Y₃Ru₃Ga₈ in C2/m, #12, Pt_Ru (4-fold site), 1 in 6 | optB88-vdW (remark: doubtful: it includes the strain energy of another functional's geometry) | substitution energy -1.25 eV
Pt₇In₃ in P1̄, #2, Au_Pt (site 1 of 4), 1 in 21 | DFT-PBEsol | substitution energy 0.33 eV
HfTi2NbN4 in Cmmm, S substituting for N (next to 2 Hf, 2 Nb and 2 Ti), 1 in 16 | PET-OMAD-S (machine-learned potential) | substitution energy 2.62 eV
CdP2 in Pna21, Mn substituting for P (site 2 of 2), 1 in 16 | PET-OMat-S (machine-learned potential) | substitution energy 2.06 eV
NaBi₂ in Fd3̄m, #227, Ge_Bi, 1 in 16 | DFT-PBEsol (remark: doubtful) | substitution energy 0.61 eV
SrCuAs in I4₁md, #109, Lu_Sr, 1 in 10 | rMS-RPBEl (remark: doubtful: it includes the strain energy of another functional's geometry) | substitution energy 0.35 eV
Ga₇P₆As in Cm, #8, Se_P (site 1 of 6), 1 in 12 | DFT-HSE06 (remark: doubtful: it includes the strain energy of another functional's geometry) | substitution energy 0.96 eV
USbTe in P4/nmm, #129, Hf_U, 1 in 8 | DFT-r2SCAN | substitution energy 1.24 eV
ScInAl₂N₄ in C2/m, #12, Cd_Al, 1 in 8 | MACE-MPA-0 (machine-learned potential) | substitution energy 4.14 eV
Ba₅Ga₅Sn in P6̄m2, #187, Pb_Ga (3-fold site), 1 in 20 | rev-vdW-DF2 (remark: doubtful: it includes the strain energy of another functional's geometry) | substitution energy 0.21 eV
1T-PtS₂ in P3̄m1, #164, Ga_Pt, 1 in 9 | DFT-HSE06 (remark: doubtful: it includes the strain energy of another functional's geometry) | substitution energy 0.53 eV
trigonal BaSi2 in P-3m1, W substituting for Ba, 1 in 9 | rev-vdW-DF2 (remark: doubtful: it includes the strain energy of another functional's geometry) | substitution energy 4.27 eV
In₅AsSb₄ in I4̄, #82, Sn_Sb, 1 in 12 | SevenNet-0 (machine-learned potential) | substitution energy 0.40 eV
HfZrSi₂ in Amm2, #38, Ga_Si (next to 4 Hf, 2 Si and 3 Zr), 1 in 12 | DFT-PBEsol | substitution energy 0.42 eV
PtTe2 in P-3m1, Ni substituting for Pt, 1 in 9 | DFT-PBEsol | substitution energy 0.53 eV
NiCuSn2 in P-3m1, Al substituting for Sn, 1 in 18 | DFT-HSE06 | substitution energy 0.01 eV